First-principles data

Q: What does B3LYP-D4/C-PCM give for transition state 3 of the Si(OSiH3)F2-OSiH3 + HF2⁻ reaction in water (Si–O scission pathway, cluster model of SiO2) (2 further explicit waters, etchant at 1 mol/L, associative path; at this point: H transfer)?
A: The Si–O_LG distance (LG: leaving group) is 1.824 angstrom and the magnitude of the imaginary frequency ν‡ is 287 cm-1.

Task: estimate the B3LYP-D4/C-PCM result for TS1 in water for the H2F3⁻ ion breaking the Si-O linkage of Si(CH3)2(OH)-OSiH3 (cluster model for a low-k organosilicate dielectric) (3 further explicit waters, etchant at 1 mol/L, associative path; at this point: Si-F forms).
Answer: Si–O_LG distance (LG: leaving group) 1.732 angstrom, magnitude of the imaginary frequency ν‡ 139 cm-1, interatomic distance r(Si-F) for the developing bond 2.252 angstrom and angle between the forming bond and the leaving-group bond 170 degrees